{"formula": "NH2NH adsorbed on Ru(10-15) precovered with 1.2 dmbd per nm²", "case": "1.69 nm² cell, dmbd: 2,3-dimethylbutadiene", "xc": "rev-vdW-DF2", "remark": "this method missed its lab check on clean surfaces; the clean surface was searched harder than the layer; the clean surface's cell may differ in width", "change in adsorption energy from the clean surface (positive if weaker) [eV]": 0.21}
{"formula": "chd adsorbed on Mo(110) precovered with 2.3 acac per nm²", "case": "1.75 nm² cell, acac: acetylacetonate, chd: 1,3-cyclohexadiene", "xc": "optB88-vdW//rev-vdW-DF2", "remark": "the same calculation in rev-vdW-DF2 missed its lab check on clean surfaces; the layer has a lower arrangement that the search missed; the clean surface's cell may differ in width", "change in adsorption energy from the clean surface (positive if weaker) [eV]": 1.15}
{"formula": "H2O on Rh(111) with 1.9 preadsorbed MeCp ligands per nm²", "case": "1.57 nm² surface supercell", "xc": "r²SCAN+rVV10//rev-vdW-DF2", "remark": "the same calculation in rev-vdW-DF2 missed its lab check on clean surfaces; the slab's lower magnetic state isn't used; the clean surface's cell may differ in width; it binds differently on the clean surface", "change in adsorption energy from the clean surface (positive if weaker) [eV]": 0.16}
{"formula": "HCOOH adsorbed on Ir(111) precovered with 1.9 (MeCp) per nm²", "case": "1.61 nm² cell", "xc": "RPBE//rev-vdW-DF2", "remark": "the same calculation in rev-vdW-DF2 missed its lab check on clean surfaces; the clean surface's cell may differ in width", "change in adsorption energy from the clean surface (positive if weaker) [eV]": 0.35}
{"formula": "SiH3SiHSiH3 adsorbed on Si-terminated CoSi2(111) precovered with 4.0 (Cp) per nm²", "case": "1.49 nm² cell", "xc": "rev-vdW-DF2", "remark": "this method missed its lab check on clean surfaces; a bond is so stretched that an adsorbate may be little more than its pieces; the layer rearranges into a higher form than its reference, and a lower one may exist; an adsorbed state may be short-lived; the layer has a lower arrangement that the search missed; the clean surface was searched harder than the layer; the clean surface's cell may differ in width", "change in adsorption energy from the clean surface (positive if weaker) [eV]": 1.55}
{"formula": "atomic silicon on the Ni-terminated (100) surface of δ-Ni2Si (lattice axes b < a < c), precovered with 3.8 SiCl per nm²", "case": "1.05 nm² surface supercell", "xc": "r²SCAN+rVV10//rev-vdW-DF2", "remark": "the same calculation in rev-vdW-DF2 missed its lab check on clean surfaces; the surface itself rearranges", "change in adsorption energy from the clean surface (positive if weaker) [eV]": -0.08}